With harmonic transition-state theory on RPBE//rev-vdW-DF2, we obtain for the reaction NH3* + I* → NH2* + HI* on Si-terminated TiSi(210) (axes b < c < a) (remark: a lower minimum lies just before the saddle) a log10 of the site-normalized forward rate constant in s⁻¹ at unit coverages, 200 °C of -2.8, a log10 of the site-normalized forward rate constant in s⁻¹ at unit coverages, 300 °C of -0.1 and a log10 of the site-normalized forward rate constant in s⁻¹ at unit coverages, 400 °C of 1.9.
Calculations on CH3CH2CH3* → CH3CHCH3* + H* on the Si-terminated tetragonal WSi2(112) surface with harmonic transition-state theory on RPBE//rev-vdW-DF2 (remark: the reactant is unbound in this method, so this means little) yield a log10 k_fwd (s⁻¹) at 200 °C of -4.2, a log10 k_fwd (s⁻¹) at 300 °C of -1.5 and a log10 k_fwd (s⁻¹) at 400 °C of 0.5.
With harmonic transition-state theory on RPBE//rev-vdW-DF2, we obtain for the reaction Ru(CF3C(O)CC(CF3)O)* → Ru* + CF3C(O)CC(CF3)O* on Ru(0001) (remark: the saddle has no imaginary mode on a rigid slab) a log10 k_fwd (s⁻¹) at 200 °C of 9.0, a log10 k_fwd (s⁻¹) at 300 °C of 9.8, a log10 k_fwd (s⁻¹) at 400 °C of 10.3 and a lg(k_rev/s⁻¹) at 300 °C, site-normalised, unit coverages of 9.0.
Calculations on SiBr3CH3(a) → SiBr2CH3(a) + Br(a) on the Si-terminated (111) face of TiSi2, Strukturbericht C54 with harmonic transition-state theory on RPBE//rev-vdW-DF2 (remark: the reactant is unbound in this method, so this means little) yield a log10 k_fwd (s⁻¹) at 200 °C of 4.6, a log10 k_fwd (s⁻¹) at 300 °C of 6.0 and a log10 k_fwd (s⁻¹) at 400 °C of 7.0.